Computed values

Formula; Symmetry; Case; experiment; Method; Remark; Result
SrCu₄Sn₂ intermetallic; I4/mcm, #140; -1.2% isotropic strain within the (001) plane; -; PET-MAD-S 1.6 (machine-learned potential); -; volume 18.1 Å³/atom
C14H10N4; P-1; -; -; revPBE0; -; calculated band gap 4.27 eV
Ca₂Ir₂In intermetallic; Immm, #71; -; -; r²SCAN; -; energy of formation -0.56 eV/atom
Fe₂Al intermetallic; P3̄m1, #164; -; -; GGA-PBEsol; -; "elastic constant C12 120.2 GPa; elastic constant C13 70.81 GPa; elastic constant C33 354.1 GPa; elastic constant C44 79.49 GPa; largest spin moment on one atom 2.143 μB; Poisson's ratio (Hill average) 0.291"
ScAl₆BSb₈; P3m1, #156; -; -; HISS+SOC; doubtful: so small a gap may close between the k-points; calculated band gap 0.03 eV
Ga₇N₃Sb₂As₂; P1, #1; -; -; LAK; -; calculated smallest direct gap 0.764 eV
β-tungsten monoboride; -; -1.2% isotropic strain within the (001) plane; -; N12; -; "density of states within about 0.2 eV of the Fermi level 0.392 states/eV per atom; mean Fermi velocity 6.573 10⁵ m/s; energy relative to the unstrained cell 5.619 meV/atom; mean in-plane stress, positive in tension -7.121 GPa"
FeIr2Ga; Fm-3m; at 6 GPa; -; GGA-PBEsol; -; bulk modulus 286 GPa
Ru6Al4SiGe; C2/m; -; -; LDA; -; density of states within about 0.4 eV of the Fermi level 0.571 states/eV per atom
NbPt₂ intermetallic; Immm, #71; -; -; r²SCAN; -; bulk modulus 263 GPa
HfRu₂Cu intermetallic; P4/mmm, #123; at 12 GPa; -; rSCAN; -; calculated band gap 0.00 eV
lanthanum nickel oxide La₂NiO₄; I4/mmm, #139; -; band gap 4.0 eV (K2NiF4 type); PBEsol+DMFT; -; calculated band gap 0.87 eV
CuAgC₄N₆; Amm2, #38; (001)-plane biaxial strain: +2%, cell clamped out of plane; -; HSE; -; calculated smallest direct gap 3.882 eV
In5Ga3N4As4; R3m; -; -; LDA; -; density of states within about 0.4 eV of the Fermi level 0.098 states/eV per atom
strontium copper oxide SrCu₂O₂; I4₁/amd, #141; -; -; GGA-PBEsol; -; volume 14.3 Å³/atom
Co₅Hg intermetallic; Cmmm, #65; -; -; GGA-PBEsol; -; net moment 1.29 μB/atom
MoCo4Al5; P4/mmm; -; -; LAK; -; density of states within about 0.2 eV of the Fermi level 0.469 states/eV per atom
MnCu5; Cmmm; -; -; r²SCAN; -; "density of states within about 0.2 eV of the Fermi level 0.351 states/eV per atom; spin polarisation near the Fermi level -15.02 %; shear modulus (Hill average) 53.63 GPa; Young's modulus (Hill average) 143.2 GPa; largest spin moment on one atom 4.006 μB; Poisson's ratio (Hill average) 0.335"
La2BiO2; I4/mmm; -; -; vdW-DF; -; density of states within about 0.2 eV of the Fermi level 0.173 states/eV per atom
Sr₄Ca₂SnGeTe₈; C2/m, #12; -; -; HSE; -; calculated band gap 2.20 eV
K2TeBr4I2; C2/m; -; -; PET-MAD-S 1.6+D3(BJ) (machine-learned potential); -; lowest optical phonon at the zone centre (negative if imaginary) 29.40 cm⁻¹
B2 lead selenide; -; at 2 GPa; PbSe (Fm-3m) at ambient pressure: band gap 0.28 eV (300 K, direct); MS-B86bl; -; calculated band gap 0.00 eV
Hg₅ZnSTe₅; P3m1, #156; -; -; PET-OMat-S+D3(BJ) (machine-learned potential); -; "elastic constant C44 10.78 GPa; Poisson's ratio (Hill average) 0.361; longitudinal speed of sound in a polycrystal 2.818 km/s; transverse speed of sound in a polycrystal 1.314 km/s; elastic Debye temperature 138.1 K"
C₆H₈N₂O₂; P2₁/c, #14; -; -; r2SCAN+D4; doubtful: the cell may not be fully relaxed; mean electron mass 2.65 m_e
silver germanide Ag₈Ge; I4/mmm, #139; -; -; mBEEF; -; density of states within about 0.2 eV of the Fermi level 0.228 states/eV per atom
manganese nickel arsenide Mn₆NiAs₂; P6̄2m, #189; -; -; LDA; doubtful; calculated band gap 0.00 eV
Sc3GaAl4N8; Cm; +2% biaxial strain in the (010) plane, other dimensions held; -; GW (G0W0 from r2SCAN); -; calculated band gap 4.17 eV
Sr₂Rh₂Ru intermetallic; Immm, #71; -; -; GGA-PBEsol; -; energy of formation 0.03 eV/atom
zirconium ruthenium iron germanide ZrRuFeGe; F4̄3m, #216; -; -; HSE; -; "onset of strong absorption (10 per μm) 1.944 eV; reflectance at 589 nm 50.35 %; refractive index at 589 nm 5.764; extinction coefficient at 589 nm 0.827; refractive index at 193 nm 2.122; extinction coefficient at 193 nm 3.191"
La₂CoGa₈ intermetallic; P4/mmm, #123; -; -; MS2; -; density of states within about 0.4 eV of the Fermi level 0.400 states/eV per atom
CrB-type scandium monosilicide; -; +3% isotropic strain within the (100) plane; -; r²SCAN; -; "density of states within about 0.2 eV of the Fermi level 0.544 states/eV per atom; mean Fermi velocity 4.255 10⁵ m/s; energy relative to the unstrained cell 21.22 meV/atom; mean in-plane stress, positive in tension 5.890 GPa"
PtAu₄Cu₃ intermetallic; Pmmm, #47; -; -; PET-OMat-S (machine-learned potential); without LO-TO splitting; top optical phonon 178 cm-1